Calculated properties

With DFT-r2SCAN, we obtain for Cs2LiVO4 [Cmc21] a heat capacity per unit mass at constant volume and 298 K of 0.406 J g⁻¹ K⁻¹.

With r²SCAN+U, we obtain for Rb2Ni(H2P2O7)2·2H2O [P-1] a heat capacity per unit mass at constant volume and 298 K of 0.690 J g⁻¹ K⁻¹.

Calculations on ZnInGaSeS3 [P1] with DFT-r2SCAN yield a heat capacity per unit mass at constant volume and 298 K of 0.375 J g⁻¹ K⁻¹.

With DFT-r2SCAN, we obtain for Rb<sub>2</sub>CdP<sub>2</sub>O<sub>7</sub> [P2<sub>1</sub>/c, monoclinic] a heat capacity per unit mass at constant volume and 298 K of 0.465 J g⁻¹ K⁻¹.

Calculations on CaZn(TeO<sub>3</sub>)<sub>2</sub> [C2/c, monoclinic] with r²SCAN+rVV10 yield a heat capacity per unit mass at constant volume and 298 K of 0.431 J g⁻¹ K⁻¹.

With DFT-r2SCAN, we obtain for CuInF<sub>6</sub> [R-3, rhombohedral] a heat capacity per unit mass at constant volume and 298 K of 0.567 J g⁻¹ K⁻¹.

With r²SCAN+rVV10, we obtain for CsVS2 [C2/c] a heat capacity per unit mass at constant volume and 298 K of 0.359 J g⁻¹ K⁻¹.

Calculations on BaNp(PO<sub>4</sub>)<sub>2</sub> [C2/c, monoclinic] with DFT-r2SCAN yield a heat capacity per unit mass at constant volume and 298 K of 0.361 J g⁻¹ K⁻¹.

Calculations on scheelite-type SmAsO<sub>4</sub> with DFT-r2SCAN yield a heat capacity per unit mass at constant volume and 298 K of 0.379 J g⁻¹ K⁻¹.

With DFT-r2SCAN, we obtain for CaTi<sub>2</sub>SnO<sub>6</sub> [Amm2, orthorhombic] a heat capacity per unit mass at constant volume and 298 K of 0.553 J g⁻¹ K⁻¹.

With r²SCAN+rVV10, we obtain for Ca<sub>2</sub>InAlSe<sub>5</sub> [Cmc2<sub>1</sub>, orthorhombic] a heat capacity per unit mass at constant volume and 298 K of 0.344 J g⁻¹ K⁻¹.

With DFT-r2SCAN, we obtain for La<sub>2</sub>Si<sub>3</sub>O<sub>9</sub> [P6<sub>3</sub>/m, hexagonal] a heat capacity per unit mass at constant volume and 298 K of 0.467 J g⁻¹ K⁻¹.

With DFT-r2SCAN, we obtain for Sn(AsO4)F [Pnma] a heat capacity per unit mass at constant volume and 298 K of 0.465 J g⁻¹ K⁻¹.

Calculations on Sr<sub>2</sub>CuO<sub>2</sub>Cl [R-3m, rhombohedral] with DFT-r2SCAN yield a heat capacity per unit mass at constant volume and 298 K of 0.428 J g⁻¹ K⁻¹.

Calculations on Ba<sub>2</sub>CaAl<sub>2</sub>As<sub>4</sub> [C2/m, monoclinic] with r²SCAN+rVV10 yield a heat capacity per unit mass at constant volume and 298 K of 0.315 J g⁻¹ K⁻¹.

With DFT-r2SCAN, we obtain for BaScSe<sub>2</sub>F [P4/mmm, tetragonal] a heat capacity per unit mass at constant volume and 298 K of 0.326 J g⁻¹ K⁻¹.